Simulation summary

Crystal	Case	Method	Remark	Mean S-Ru ICOHP (added S bonded to 1 Al and 2 Ru) [eV]	Mean S-Ru bond order ICOBI (added S bonded to 1 Al and 2 Ru)	Mean S-Al ICOHP (added S bonded to 1 Al and 2 Ru) [eV]	Mean S-Al bond order ICOBI (added S bonded to 1 Al and 2 Ru)
S adsorbed on clean RuAl(110), coverage 1.0 nm⁻²	simulation cell with a 1.00 nm² cross-section parallel to the surface	r²SCAN+rVV10	from a provisional projection; r2SCAN+rVV10's magnetism here may be an artefact	-3.52	0.60	-4.27	0.58